Simulation summary

compound; space group; case; functional; remark; result
cobalt; P6₃/mmc, no. 194; [-12-10] step on the (10-10) surface, unreconstructed, terrace ending in a close pair of planes, one layer high, from the vicinal (40-41) surface with terraces 15.8 Å wide, lowest-energy edge termination in PBEsol, whose least coordinated atom is Co with 8 neighbours; LDA on rescaled PBEsol geometries; the same calculation in r2SCAN+rVV10 missed its lab check; "E_step per period along the step 334 meV; formation energy per unit length of step edge 137.6 meV/Å"
Ti–O bond cleavage in Ti(OH)F₂-OTi(OH)₃ (a cluster model of TiO₂) by HF together with H₃O⁺ in aqueous solution; -; 3 further explicit waters, etchant at 1 mol/L, its parts already together, a path on which the metal first binds the new group; PBE0-D3(BJ)/SMD//B3LYP-D4; "this method missed its lab check; the change with temperature is unreliable; the metal has fewer neighbors than in many solids, so may react far more easily than its film; the metal may hold too few waters; ωB97M-V's barriers on metals are below measured ones; forms with a further bridge, which can be much lower, were left out"; log10(k_Eyring/s⁻¹) per bond at 80 °C with 1 mol/L pre-associated etchant 4.9
diamond(111), with one H on each top C atom, after adsorbing 4.6 H per nm²; -; reaction H(g) → H(surface), 0.88 nm² cell; r2SCAN+rVV10; "this method missed its lab check on metals; a rebuilt layer, which a real surface needn't reach"; cumulative average reaction energy up to this coverage, starting from zero -1.55 eV
BSG (Si₃₀B₈O₇₂, B:Si = 4:15); -; one H2O molecule, at one cell's bottleneck, in a ring of 6 Si, 2 B and 8 O atoms, centred 2.18 Å from the nearest atom of the undisturbed glass, closest contact H to O 1.62 Å; transition-state theory on r2SCAN+rVV10; "not checked against measurements; the glass is a bond-switching model; may hold only below about 10^5 Pa; uncertain by an order of magnitude or more; a real film may be far more permeable"; log10 permeability coefficient (mol m⁻¹ s⁻¹ Pa⁻¹) for that cell at 25 °C, dilute gas -23.4
cubic yttrium oxide; -; vanadium-for-Y substitution, on the Y site with 6 O neighbours at a mean 2.28 Å, net spin 0 μB at charge +2 and 1 μB at charge +1; HSE06; such barriers missed their lab check, and real ones can be far lower; E_b (Marcus), electron capture, q = +2 0.98 eV
amorphous Ga-Zn oxide (Ga:Zn = 5:1); -; O atom (bonded to 3 Ga and 1 Zn at 1.88 to 2.35 Å), defect-free, quenched sample 7; r2SCAN with semicore states; "such values missed their lab check; a learned potential made the glass"; C_Q(¹⁷O) 4.23 MHz
the reaction 5 Ti(C6H6)2(g) + 2 Si2Cl6(g) + 6 H2(g) → Ti5Si4(s) + 10 C6H6(g) + 12 HCl(g); -; -; optB88-vdW//rev-vdW-DF2; this method missed its lab check, putting depositions too far uphill; "reaction energy without zero-point or thermal corrections 2.67 eV; reaction free energy at 200 °C with each gas at 1 bar -3.41 eV; reaction free energy at 300 °C with each gas at 1 bar -4.68 eV; reaction free energy at 400 °C with each gas at 1 bar -5.93 eV"
rutile germanium dioxide; P4₂/mnm, no. 136; Fe-for-Ge substitution (Fe(Ge)), charge 0, spin 1, about D2h symmetry, nucleus: O with 1 Fe at 1.87 Å and 2 Ge at 1.87 to 1.91 Å, 1.87 Å from the atom with the most spin, mean of 4 alike; r2SCAN on HSE06 geometries; in a test radical the isotropic part was over 25% off the all-electron value; "¹⁷O isotropic hyperfine coupling constant -3.02 MHz; A_dip(¹⁷O) (A∥ = A_iso + 2A_dip) -6.51 MHz"